Simulation summary

anatase TiO2 (I41/amd), Al on Ti's site next to F on O's site, charge +1, spin 1/2, about C1 symmetry, nucleus: O with 3 Ti at 1.91 to 2.00 Å, 2.71 Å from the atom with the most spin / HSE06 (remark: a lower, rearranged state exists) / principal component of A(¹⁷O) with the smallest absolute value -2.06 MHz / principal component of A(¹⁷O) with the second-largest magnitude -2.21 MHz / largest-magnitude principal value of the ¹⁷O hyperfine tensor -22.8 MHz / core contribution to the ¹⁷O Fermi contact term 5.74 MHz
cubic CdMg3Te4 (P-43m, No. 215), Te-site Bi (BiTe), alloy with an ordered atomic arrangement / DD-RSH-CAM (remark: this method missed its lab check on levels) / emission FWHM at 300 K for electron capture in charge state 0 0.39 eV